Within PBE, the (100) surface of strontium hafnium titanium oxide Sr₂HfTiO₆ [I4/m] (11.3-Å-thick slab) is found to have a conduction band minimum below the vacuum level of 3.05 eV.

The (0001) surface of Sc-Sn compound ScSn₃ [P6₃/mmc] (11.3-Å-thick slab) was studied in LDA (remark: doubtful: it includes the strain energy of another functional's geometry), where its specific surface energy equals 0.55 J m-2.

Within r2SCAN, ZrHfSc₂Y₂O₁₀ [Cm] is found to have a heat of formation of -3.86 eV/atom.

A neutral Ge vacancy in TiGeO₄ [Cmmm] (supercell of 24 atoms) was studied in r2SCAN, where its calculated largest spacing between adjacent energy levels near the Fermi level equals 1.642 eV and its calculated energy gap between occupied and unoccupied states equals 0.562 eV.

Within PW91, the (001) surface of W4GaS8 [F-43m] (14.7 Å film) is found to have a DOS near E_F (about ±0.2 eV) of 0.485 states/eV per atom.

Within MS2, Zn substituting for Al in Rh-Cu-Al compound RhCuAl₄ [I422] (1 in every 16 substituted) is found to have a DOS near E_F (about ±0.4 eV) of 0.415 states/eV per atom.

Within r2SCAN, the platinum palladium silicide Pt₃PdSi₄ [P2₁/m] is found to have an atomic volume of 15.0 Å³/atom.

Within PBEsol, a neutral Cd vacancy (site 5 of 5) in Cd5Zn2SSe6 [R3m] (42-atom cell) is found to have a calculated largest spacing between adjacent energy levels near the Fermi level of 0.447 eV and a calculated energy gap between occupied and unoccupied states of 0.000 eV.

Within PBE, the (100) surface of FeB-type ZrGe (10.6-Å-thick slab) is found to have a DOS near E_F (about ±0.2 eV) of 0.582 states/eV per atom.

the strontium calcium fluoride SrCaF₄ [R-3m] was studied in PBEsol, where its cell parameter a equals 3.961 angstrom, its unit cell dimension c equals 19.32 angstrom, its ρ equals 3.866 g/cc, its mean nearest-neighbour (NN) spacing equals 2.375 angstrom and its minimum distance between any two atoms equals 2.332 angstrom.

the silver copper iodide AgCuI₂ [P2₁/m] was studied in PBE+D3(BJ), where its heat of formation equals -0.32 eV/atom.

Within PET-MAD-S 1.6 (machine-learned potential), the titanium tungsten nitride TiWN [P3m1] is found to have an atomic volume of 12.0 Å³/atom.

Within AM05, the (100) surface of platinum palladium silicide PtPdSi₂ [Pmn2₁] (3.5-Å-thick slab) (remark: doubtful: it includes the strain energy of another functional's geometry) is found to have a specific surface energy of 1.39 J m-2.

Within PBE+D3, the lanthanum aluminum gallium oxide La₂AlGaO₆ [R-3] (remark: doubtful: it includes the strain energy of another functional's geometry) is found to have a mixing energy relative to LaGaO₃ and LaAlO₃ in the R-3c structure of 4.852 meV per atom.

HgZnTe2 [R3m] was studied in PBEsol, where its heat of formation equals -0.25 eV/atom.

The (100) surface of Ir-Rh compound IrRh₅ [C2/m] (6.6-Å-thick slab) was studied in RPBE (remark: doubtful: it includes the strain energy of another functional's geometry), where its specific surface energy equals 1.95 J m-2.